Calculations on SrAu2MgSn [I-4m2] with r2SCAN+SOC yield an electronic DOS in a window of about ±0.2 eV centered on the Fermi energy of 0.523 states/eV per atom. Calculations on Sc2PdAu [Fm-3m] with DFT (LDA) yield an electronic DOS in a window of about ±0.2 eV centered on the Fermi energy of 0.806 states/eV per atom and an average Fermi velocity of 5.060 10⁵ m/s. With DFT-PBEsol, we obtain for Al₃CuNiRh [P4mm, tetragonal] an electronic DOS in a window of about ±0.2 eV centered on the Fermi energy of 0.303 states/eV per atom, a G_Hill of 82.57 GPa, a Young's modulus (Voigt–Reuss–Hill average) of 213.0 GPa, a C11 of 234.4 GPa, a C12 of 147.4 GPa and a C13 of 128.0 GPa. With DFT (r2SCAN), we obtain for V₄MoZr [F4̄3m, cubic] an electronic DOS in a window of about ±0.2 eV centered on the Fermi energy of 1.424 states/eV per atom, an orientationally averaged unscreened plasma frequency of 2.821 eV and a mean ρ0 × λ over crystal directions of 12.17 10⁻¹⁶ Ω m². Calculations on SnGe [C2/m] with optB86b-vdW yield an electronic DOS in a window of about ±0.2 eV centered on the Fermi energy of 0.439 states/eV per atom and an average Fermi velocity of 9.768 10⁵ m/s. Calculations on ordered Ta₀.₅Nb₁.₅CAs [P3m1, trigonal] with r2SCAN+SOC yield an electronic DOS in a window of about ±0.2 eV centered on the Fermi energy of 0.324 states/eV per atom. With DFT (LDA), we obtain for MnCoCaGe₂ [I4̄m2, tetragonal] (+0.5% isotropic strain within the (001) plane) an electronic DOS in a window of about ±0.2 eV centered on the Fermi energy of 0.699 states/eV per atom, a spin polarisation near the Fermi level of -41.57 % and a largest atomic spin magnetic moment of 2.154 μ_B. Calculations on ordered EuSe₀.₅Te₀.₅ [Pmmn, orthorhombic] with DFT (LDA) yield an electronic DOS in a window of about ±0.2 eV centered on the Fermi energy of 1.842 states/eV per atom, a spin polarisation near the Fermi level of 94.70 % and a largest atomic spin magnetic moment of 6.763 μ_B. Calculations on ZnNb₂Ti₃ [Cmmm, orthorhombic] with rSCAN yield an electronic DOS in a window of about ±0.2 eV centered on the Fermi energy of 1.277 states/eV per atom. Calculations on CrB-type YSi [Cmcm] (+0.8% uniaxial strain along [100]) with DFT-PBEsol yield an electronic DOS in a window of about ±0.2 eV centered on the Fermi energy of 0.524 states/eV per atom, an average Fermi velocity of 4.369 10⁵ m/s, an E_strained − E_unstrained of 0.572 meV per atom and a σ_uniaxial (tensile > 0) of 1.133 GPa. Calculations on NbNiCo4 [F-43m] with HSEsol yield an electronic DOS in a window of about ±0.2 eV centered on the Fermi energy of 0.520 states/eV per atom, a spin polarisation near the Fermi level of -55.25 % and a largest atomic spin magnetic moment of 2.077 μ_B. With DFT (r2SCAN), we obtain for AuSc₂Mg [Fm3̄m, cubic] an electronic DOS in a window of about ±0.2 eV centered on the Fermi energy of 0.632 states/eV per atom, an average Fermi velocity of 3.992 10⁵ m/s, an orientationally averaged unscreened plasma frequency of 3.828 eV and a mean ρ0 × λ over crystal directions of 12.86 10⁻¹⁶ Ω m².